First-principles data

WCl5 adsorbed on the hydroxylated monoclinic HfO2 (-111) surface (2.3 terminal OH/nm² and 2.3 bridging OH/nm²), coverage 0.76 per nm², reacted: split into WCl4 (on Hf and O) and Cl (on Hf), 1 W-Cl bond opened; RPBE-D3//r²SCAN+rVV10 (remark: not checked against measurements; other products may be lower); reactive adsorption energy E_ads vs. gas-phase adsorbate (more negative = stronger binding): -2.96 eV
gas-phase reaction RhCp(chd) → RhCp + chd, chd: 1,3-cyclohexadiene; a collision-limit estimate on PBE0-D3(BJ) (remark: not checked against measurements); upper bound on log10(k∞/s⁻¹) at 200 °C: -16.0; upper bound on log10(k∞/s⁻¹) at 300 °C: -9.7; upper bound on log10(k∞/s⁻¹) at 400 °C: -5.3
methyl-functionalized amorphous SiO2 (model of SiOCH) with 2.8 Si-CH3/nm² and 1.4 OH/nm², tricarbonyl(trimethylenemethane)ruthenium adsorbed, simulation cell cross-section 1.45 nm²; transition-state theory on rev-vdW-DF2//r²SCAN+rVV10 (remark: not checked against measurements; one patch of a glass that a learned potential made; the slab may have a lower form); base-10 logarithm of the rate constant for desorption of the intact molecule in s⁻¹ at 150 °C: 12.3
beta-Si3N4 [P6_3/m, #176], defect pair of substitutional P on the Si site and the H interstitial (P_Si–H_i), charge +1, spin 1/2, about C1 symmetry, nucleus: Si with 4 N at 1.72 to 1.78 Å, 2.7 Å from the atom with the most spin, mean of 2 alike; PBEsol on HSE06 geometries (remark: this charge is never the stable one; the isotropic part lacks core polarization); ²⁹Si Fermi contact term: -2.56 MHz; ²⁹Si anisotropic hyperfine parameter b (with A∥ = a + 2b): -0.49 MHz
polar orthorhombic (Pca21) HfO2 with Pb on 6.25% of the cation sites and compensating vacancies on 3.12% of the O sites, stress-free, one quasi-random Hf30Pb2O62 cell, uniform polarization reversal with oxygen crossing the cation planes, through Pbcm; r²SCAN+rVV10 (remark: not checked against measurements); activation barrier for ferroelectric switching: 144.0 meV per formula unit; energy difference between the reversed and initial states at fixed dopant positions: 0.1 meV per formula unit; spontaneous polarization P_s (half the switched charge along c): 64.5 μC/cm2
gas-phase DEA reaction PtOCl + e⁻ → PtCl⁻ + O; ωB97M-V//ωB97X-D3(BJ) (remark: not checked against measurements; a ground state's spin is unsure; spin-contaminated); thermodynamic threshold energy at 0 K: 1.57 eV
the gas-phase dissociative ionization e⁻ + SeO2 → SeO + O⁺ + 2 e⁻; ωB97M-V//ωB97X-D3(BJ) (remark: not checked against measurements); thermodynamic threshold energy at 0 K: 17.76 eV
missing O atom with Se added, near the boundary of amorphous SiO2 on amorphous InGaZnO4 (model 2), depth in a-InGaZnO4 = 0.5 Å, relative to interface 1; HSE06 (remark: one site in one model; shallow levels aren't counted; includes a wider rearrangement of the stack); stable defect charge at E_F − E_V = 0, with E_V that of a-InGaZnO4: 2 e; stable charge state at the CBM of amorphous InGaZnO4: 0.00 e